AlN, C-C pair (C(N)–C(N)), charge +3, spin 1/2, about Cs symmetry, nucleus: N with 4 Al at 1.85 to 1.90 Å, 3.33 Å from the atom with the most spin | PBEsol on HSE06 geometries | ¹⁴N Fermi contact hyperfine constant: 4.28 MHz | ¹⁴N dipolar HFCC A_dip (A∥ = A_iso + 2A_dip): 1.40 MHz | CQ(¹⁴N): -0.20 MHz | Voronoi spin population of the atom: 0.027 electrons